DFT results

Ga_{Al} (next to 2 Co and 6 Ru) in Al₃CoRu₂ [Fmmm] (on 1 of 12 sublattice sites) was studied in SCAN+rVV10 (remark: doubtful: it includes the strain energy of another functional's geometry), where its substitution energy equals 0.94 eV. Within N12, P_{S} in CuAu-type InCuS₂ (on 1 of 16 sublattice sites) is found to have a substitution energy of 1.25 eV. C_{B} in Ir₃YB₂ [P6/mmm] (on 1 of 12 sublattice sites) was studied in PBEsol, where its substitution energy equals 2.20 eV. I substituting for Br in Ag3Br2Cl2 [P-1] (1 in 10) was studied in r²SCAN, where its substitution energy equals 0.28 eV. Within GAM, Au_{Ag} in AgRhBa₂N [P4/mmm] (on 1 of 6 sublattice sites) (remark: doubtful: it includes the strain energy of another functional's geometry) is found to have a substitution energy of -0.91 eV. Zn_{In} (6-fold site) in HfIn₂Se₃ [P2₁/m] (on 1 of 8 sublattice sites) was studied in rVV10, where its substitution energy equals 0.92 eV. Pb substituting for In in NbMn4In [F-43m] (1 in 4) was studied in PET-OMat-S (machine-learned potential), where its substitution energy equals 1.19 eV. Within PBEsol, N_{O} (3-fold site) in ordered In₀.₅Ga₀.₅MnO₃ [R3] (on 1 of 24 sublattice sites) is found to have a substitution energy of 2.92 eV. Se_{F} in RbH₂OF [Pnma] (on 1 of 8 sublattice sites) was studied in PBEsol+D3 (remark: doubtful: it includes the strain energy of another functional's geometry), where its substitution energy equals 6.01 eV. Within SCAN, Mo_{W} in Co₂FeW [P4/mmm] (on 1 of 8 sublattice sites) (remark: doubtful: it includes the strain energy of another functional's geometry) is found to have a substitution energy of 0.19 eV. Within rev-vdW-DF2, Sn substituting for Sb (next to 4 In) in In3Ga3As4Sb2 [Pmm2] (1 in 4) (remark: doubtful: it includes the strain energy of another functional's geometry) is found to have a substitution energy of 0.46 eV. Within BLYP, Rb_{Sr} (8-fold site) in beta-Sr₂SiO₄ (on 1 of 8 sublattice sites) (remark: doubtful: it includes the strain energy of another functional's geometry) is found to have a substitution energy of 4.85 eV. Within optPBE-vdW, As substituting for Bi in BiInS3 [Pnma] (1 in 8) (remark: doubtful: it includes the strain energy of another functional's geometry) is found to have a substitution energy of 0.74 eV. Within r2SCAN+rVV10, Ca_{Mg} (11-fold site) in CuAg₂Mg₄ [R3̄m] (on 1 of 16 sublattice sites) is found to have a substitution energy of 0.09 eV. Within SOGGA, Ga_{Al} (8-fold site) in Al₃Ni₄Hf [R3̄m] (on 1 of 12 sublattice sites) is found to have a substitution energy of 0.45 eV. Within rVV10, P_{S} (next to 3 Mo) in ordered W₀.₅Mo₀.₅S₀.₅Te₁.₅ [P3m1] (on 1 of 6 sublattice sites) is found to have a substitution energy of 1.30 eV. Within HSE06, Ni_{Rh} in Rh₃BaB₂ [P6/mmm] (on 1 of 18 sublattice sites) is found to have a substitution energy of 1.44 eV. Within r²SCAN, Au substituting for Al (next to 8 Al and 4 Ti) in TiAl2 [I41/amd] (1 in 16) is found to have a substitution energy of -0.29 eV. Sb_{Se} (site 4 of 7) in ordered Pb₃SnSe₃.₅Te₀.₅ [Pm] (on 1 of 14 sublattice sites) was studied in vdW-DF3-opt2 (remark: doubtful: it includes the strain energy of another functional's geometry), where its substitution energy equals 1.57 eV. Si substituting for S in Cu2ZnSnS4 [I-4] (1 in 16) was studied in HSE06 (remark: doubtful: the cell isn't fully relaxed), where its substitution energy equals 3.31 eV. Na_{Sr} (8-fold site) in HfSrO₃ [Cmcm] (on 1 of 8 sublattice sites) was studied in PBEsol, where its substitution energy equals 4.82 eV. Within r²SCAN, Ge_{Sb} (site 1 of 2) in In₆NPSb₄ [Pmm2] (on 1 of 8 sublattice sites) is found to have a substitution energy of 0.77 eV. Within PBEsol, Co_{Fe} in ZnFe₂Hf₂ [P4/mbm] (on 1 of 12 sublattice sites) is found to have a substitution energy of -0.30 eV. Si substituting for B in Ga3BAs4 [P1] (1 in 4) was studied in PBEsol, where its substitution energy equals -0.36 eV. Within PBEsol, Ag_{Pd} in Ga₂Pd₄ScMg [P4/mmm] (on 1 of 16 sublattice sites) is found to have a substitution energy of 1.14 eV. Within PBEsol, Cr substituting for Ta in C15 TaCo2 [Fd-3m] (1 in 8) is found to have a substitution energy of 1.09 eV. Si_{Ge} in CuZrGe [I4/mmm] (on 1 of 10 sublattice sites) was studied in N12 (remark: doubtful: it includes the strain energy of another functional's geometry), where its substitution energy equals -0.37 eV. Within vdW-DF3-opt2, Ti_{Zr} in cubic perovskite ZrBaO₃ (on 1 of 8 sublattice sites) is found to have a substitution energy of 1.07 eV. Within SevenNet-l3i5 (machine-learned potential), S substituting for O (site 6 of 6) in SrO6Br2 [Cc] (1 in 24) is found to have a substitution energy of 1.89 eV. Within BEEF-vdW, Ge_{In} (site 1 of 4) in ordered In₀.₅Ga₀.₅P₀.₇₅As₀.₂₅ [Pm] (on 1 of 8 sublattice sites) (remark: doubtful: it includes the strain energy of another functional's geometry) is found to have a substitution energy of 1.00 eV. Within r2SCAN+D3(BJ)-ATM, Ge_{Nb} in Au₂Nb [P6/mmm] (on 1 of 9 sublattice sites) (remark: doubtful: it includes the strain energy of another functional's geometry) is found to have a substitution energy of 1.61 eV. Within r²SCAN, Te_{B} in chalcopyrite CuBS₂ (on 1 of 8 sublattice sites) is found to have a substitution energy of 4.19 eV.